DFT results

[r²SCAN+rVV10] BPTeSe3 [R3m]: volume = 21.7 Å³/atom
[r²SCAN+rVV10] PtGaTaTe5 [P31m]: volume = 27.5 Å³/atom
[r²SCAN] Ni3Pd5Ag (910) [I4mm]: surface energy per unit area = 1.53 J/m^2
[r²SCAN] BaNi [P6_3/mmc]: density = 4.96 g/cm3, cohesive energy of the solid = 3.33 eV/atom, density of states at the Fermi level = 0.691 per eV per atom
[r²SCAN] Ca2TiO4 [Pbam], (111) surface: E_vac − E_VBM = 4.79 eV
[r²SCAN] Ca2WAl [P4/nmm]: heat of formation = 0.19 eV/atom
[r²SCAN+rVV10] Y2VTe5 [Pbcm]: magnetic moment = 0.00 μB/atom
[r²SCAN+rVV10] MnTaNb2S6 [Cmcm]: volume = 18.1 Å³/atom
[r²SCAN+U] AlTiReO6 [Cmmm]: magnetic moment = 0.00 μB/atom
[r²SCAN] V3Mn4Ga [R-3m]: density = 6.76 g/cm3, energy relative to competing phases = -11 meV per atom, cohesive energy of the solid = 4.00 eV/atom, density of states at the Fermi level = 0.49 per eV per atom
[r²SCAN] CaFeIn3O4 [Cm]: volume = 14.1 Å³/atom
[r²SCAN] Mn3NiCu2 [P4_2/mmc]: heat of formation = -0.10 eV/atom